Calculations on an O atom (bonded to 1 In and 2 Ga; 3.34 Å from the defect) at an O vacancy holding one H (charge -1; as H on metal; the missing O was bonded to 3 In; nearest metals In at 2.1 Å, In at 2.6 Å, In at 2.6 Å, Ga at 2.6 Å and Ga at 3.1 Å) in amorphous In-Ga-Zn oxide (In:Ga:Zn = 2:1:3) with r²SCAN (remark: such values missed their lab check; a learned potential made the glass; the structure isn't a minimum in HSE06; it may ionize in a larger cell; metals trap two of the electrons, and in HSE06 such forms are almost never as stable as charge +1) yield a quadrupole coupling C_Q of ¹⁷O of 3.91 MHz and a field-gradient asymmetry η of 0.28.
With r²SCAN, we obtain for an O atom (bonded to 3 In at 2.05 to 2.28 Å) in In-Ga-Zn oxide (amorphous, 3:1:1 metal atomic ratio) (defect-free, quenched sample 5) (remark: such values missed their lab check; a learned potential made the glass) a quadrupole coupling C_Q of ¹⁷O of 3.38 MHz and a field-gradient asymmetry η of 0.81.
With HSE06 on r2SCAN geometries, we obtain for an O atom (neighbours Ga at 1.81 Å (which has 4 O), Zn at 1.91 Å (4 O), Zn at 1.93 Å (4 O); 3.2 Å from the defect) at an O vacancy holding one H (charge +1; as H on metal; the missing O was bonded to 2 Ga and 1 Zn; nearest metals Ga at 1.8 Å, Ga at 1.9 Å, Zn at 2.6 Å, Zn at 2.9 Å and Ga at 3.3 Å) in gallium zinc oxide (amorphous, 1 Ga per 1 Zn) (remark: such values missed their lab check; a learned potential made the glass) a quadrupole coupling C_Q of ¹⁷O of 5.42 MHz and a field-gradient asymmetry η of 0.27.
With HSE06 on r2SCAN geometries, we obtain for an O atom (of a hydroxyl; neighbours Zn at 2.00 Å (which has 4 O), Ga at 2.14 Å (5 O), In at 2.46 Å (6 O); H at 0.970 Å; 0.97 Å from the defect) at interstitial H (charge -1; as a hydroxyl; nearest metals Zn at 2.7 Å, Ga at 2.7 Å, Ga at 2.9 Å, In at 2.9 Å and Ga at 3.2 Å) in In-Ga-Zn oxide (amorphous, 1:3:2 metal atomic ratio) (remark: such values missed their lab check; a learned potential made the glass; metals trap two of the electrons, and in HSE06 such forms are almost never as stable as charge +1) a quadrupole coupling C_Q of ¹⁷O of -6.47 MHz and a field-gradient asymmetry η of 0.30.
Calculations on an O atom (bonded to 3 In and 1 Ga; 2.41 Å from the defect) at an O vacancy (charge 0; the missing O was bonded to 3 In and 1 Ga; nearest metals Ga at 1.6 Å, In at 2.0 Å, In at 2.6 Å, In at 2.6 Å and In at 3.6 Å) in amorphous In-Ga-Zn oxide (In:Ga:Zn = 3:2:1) with r²SCAN (remark: such values missed their lab check; a learned potential made the glass) yield a quadrupole coupling C_Q of ¹⁷O of -3.55 MHz and a field-gradient asymmetry η of 0.86.
With HSE06 on r2SCAN geometries, we obtain for an O atom (bonded to 2 Ga and 1 Zn; 2.69 Å from the defect) at an O vacancy with one H 3.1 Å away (charge -1; as H on metal; the missing O was bonded to 1 In, 2 Ga and 1 Zn; the metals nearest to the vacant site are Zn at 1.6 Å, In at 2.0 Å, Ga at 2.3 Å, In at 3.2 Å and Ga at 3.4 Å) in low-density a-InGaZnO4 (ρ = 5.24 g/cm³) (remark: such values missed their lab check; a learned potential made the glass; it may ionize in a larger cell; metals trap two of the electrons, and in HSE06 such forms are almost never as stable as charge +1) a quadrupole coupling C_Q of ¹⁷O of 4.85 MHz.
Calculations on an O atom (bonded to 2 In and 1 Ga; 1.26 Å from the defect) at interstitial H (charge +1; as a hydroxyl; nearest metals Ga at 2.4 Å, Ga at 2.5 Å, In at 2.6 Å, In at 2.6 Å and In at 2.7 Å) in indium gallium oxide (amorphous, 1 In per 1 Ga) with r²SCAN (remark: such values missed their lab check; a learned potential made the glass) yield a quadrupole coupling C_Q of ¹⁷O of 1.97 MHz and a field-gradient asymmetry η of 0.28.
With r²SCAN, we obtain for an O atom (bonded to 3 Ga; 3.86 Å from the defect) at an O vacancy with two H 3.9 and 4.1 Å away (charge 0; as two H on metals; the missing O was bonded to 3 Ga; the metals nearest to the vacant site are Ga at 2.1 Å, Ga at 2.1 Å, Ga at 2.8 Å, Ga at 2.9 Å and Ga at 2.9 Å) in indium gallium oxide (amorphous, 1 In per 5 Ga) (remark: such values missed their lab check; a learned potential made the glass; includes a lasting rearrangement of the glass) a quadrupole coupling C_Q of ¹⁷O of 5.12 MHz and a field-gradient asymmetry η of 0.09.